Computed values

PBEsol run on coherently strained Ir on W(110) (remark: the same calculation in r2SCAN+rVV10 missed its lab check on wetting) finished: differential formation energy per atom of monolayer 1, unstrained bulk metal reference (wetting if negative) = -0.54 eV, formation energy per atom of monolayer 2 relative to the unstrained bulk metal = 0.58 eV, formation energy per atom of monolayer 3 relative to the unstrained bulk metal = 0.29 eV, formation energy of the first monolayer per unit area, from the bulk metal and the bare substrate = -1.23 J/m2, energy released per atom on forming the first monolayer from free gas-phase atoms (positive if exothermic) = 8.92 eV, burial energy per atom of the first monolayer, below the substrate's top layer = 0.63 eV
r2SCAN+rVV10 run on coherently strained V on Cu(100) (remark: this method missed its lab check on wetting) finished: differential formation energy per atom of monolayer 1, unstrained bulk metal reference (wetting if negative) = 0.72 eV, formation energy per atom of monolayer 2 relative to the unstrained bulk metal = -0.25 eV, formation energy per atom of monolayer 3 relative to the unstrained bulk metal = 0.13 eV, formation energy of the first monolayer per unit area, from the bulk metal and the bare substrate = 1.81 J/m2, energy released per atom on forming the first monolayer from free gas-phase atoms (positive if exothermic) = 4.20 eV, burial energy per atom of the first monolayer, below the substrate's top layer = -0.40 eV
rev-vdW-DF2 run on pseudomorphic Ag on single-layer WS2 (remark: the same calculation in r2SCAN+rVV10 missed its lab check on wetting) finished: differential formation energy per atom of monolayer 1, unstrained bulk metal reference (wetting if negative) = 0.83 eV, formation energy per atom of monolayer 2 relative to the unstrained bulk metal = 0.16 eV, formation energy per atom of monolayer 3 relative to the unstrained bulk metal = 0.03 eV, formation energy of the first monolayer per unit area, from the bulk metal and the bare substrate = 1.52 J/m2, energy released per atom on forming the first monolayer from free gas-phase atoms (positive if exothermic) = 1.94 eV
RPBE run on coherently strained Os on Cu(100) (remark: the same calculation in r2SCAN+rVV10 missed its lab check on wetting) finished: differential formation energy per atom of monolayer 1, unstrained bulk metal reference (wetting if negative) = 1.42 eV, formation energy per atom of monolayer 2 relative to the unstrained bulk metal = 0.44 eV, formation energy per atom of monolayer 3 relative to the unstrained bulk metal = 0.40 eV, formation energy of the first monolayer per unit area, from the bulk metal and the bare substrate = 3.38 J/m2, energy released per atom on forming the first monolayer from free gas-phase atoms (positive if exothermic) = 6.17 eV, burial energy per atom of the first monolayer, below the substrate's top layer = -0.36 eV